First-principles data

We ran DFT-LDA on In substituting for Zn in Zn2MnPN4 (Fmm2) (1 in 8) (remark: doubtful: it includes the strain energy of another functional's geometry) and found that its energy of substitution is 1.0 eV. We ran hybrid DFT (HSE06) on As substituting for Ti in Ti3Pt (Pm-3n) (1 in 24) and found that its energy of substitution is -0.5 eV. When selenium-site arsenic (site 1 of 3) in W2SSe3 (Pmm2, No. 25) (1-in-12 replacement) is calculated with HSE06+D3(BJ) (remark: doubtful: it includes the strain energy of another functional's geometry), the energy of substitution is 1.8 eV. We ran rev-vdW-DF2 on antimony-site tin in Sr2Ti2Sb2OF2 (I4/mmm, No. 139) (1-in-8 replacement) (remark: doubtful: it includes the strain energy of another functional's geometry) and found that its energy of substitution is 0.9 eV. When Zn substituting for Pd in MgPd2Cu (P4/mmm) (1 in 16) is calculated with DFT (r2SCAN), the energy of substitution is 0.3 eV. We ran DFT (PBEsol) on nitrogen-site silicon in CsC2N2I3 (Pmmn, No. 59) (1-in-8 replacement) and found that its energy of substitution is 3.9 eV. When sulfur-site nitrogen (site 3 of 4) in LiMoS2 (P-1, No. 2) (1-in-24 replacement) is calculated with hybrid DFT (HSE06), the energy of substitution is 2.2 eV. When fluorine-site oxygen (next to 1 Ga) in weberite-type MgAg2GaF7 (1-in-28 replacement) is calculated with DFT (r2SCAN), the energy of substitution is 2.6 eV. When Al substituting for Si (site 2 of 2) in CaPd3Si2 (Imm2) (1 in 12) is calculated with DFT (r2SCAN), the energy of substitution is -0.6 eV. We ran DFT (PBEsol) on selenium-site phosphorus in CdZn7S7Se (P3m1, No. 156) (1-in-4 replacement) and found that its energy of substitution is 1.4 eV. When yttrium-site lutetium in YPt2Cu (I4/mmm, No. 139) (1-in-8 replacement) is calculated with BEEF-vdW (remark: doubtful: it includes the strain energy of another functional's geometry), the energy of substitution is -0.1 eV. When magnesium-site lead in MgAg2Zn (Fm-3m, No. 225) (1-in-8 replacement) is calculated with r²SCAN+rVV10+SOC, the energy of substitution is 1.4 eV.